Calculated properties

According to r2SCAN+rVV10 on rescaled r2SCAN geometries, S trapped at a vacancy of N in Ta2N in P-31m (the lowest of the inequivalent N sites, S next to 6 Ta) (remark: not checked against measurements; the lowest interstitial has a host atom off its site, which may take a high barrier to reach; in the undisturbed crystal it would dissolve less, bind to vacancies more strongly and perhaps move faster) has a binding energy of interstitial S to the vacancy (positive if they attract, without zero-point energy) of 2.67 eV and a binding energy of interstitial S to the vacancy (positive if they attract, with zero-point energy from r2SCAN) of 2.67 eV. According to PBEsol on rescaled r2SCAN geometries, S trapped at a vacancy of Ta in TaN in P-62m (the lowest of the inequivalent Ta sites, S next to 1 Ta and 3 N) (remark: not checked against measurements; the small cell strains the interstitial, raising its energy; includes the vacancy's move to another kind of site) has a binding energy of interstitial S to the vacancy (positive if they attract, without zero-point energy) of 2.64 eV and a binding energy of interstitial S to the vacancy (positive if they attract, with zero-point energy from r2SCAN) of 2.69 eV.